Simulation summary

## NaLiTaNbO6 in C2
MACE-MPA-0 (machine-learned potential) results
remark: doubtful: the cell and its end members may not have kept one structure
mixing energy relative to Li₂TaNbO₆ and Na₂TaNbO₆ in the C2 structure: -2.690 meV/atom